According to LAK, Mg6SiSnGe [Imm2] (remark: doubtful: it includes the strain energy of another functional's geometry) has an excess enthalpy over a mechanical mixture of Immm Mg6SiGe2 and Immm Mg6SiSn2 of 10.02 meV per atom.
At the GGA-PBEsol level, a neutral Zn vacancy in ZnO [F-43m] (32-atom cell) shows a mean radial displacement of the defect's first coordination shell (positive outward) of 0.169 angstrom and a maximum displacement of a host atom from its unrelaxed position of 0.169 angstrom.